DFT results

compound  symmetry  method  cell volume per atom [Å3/atom]
ZnMnTe2  Pmmm  MACE-MPA-0 (machine-learned potential)  24.1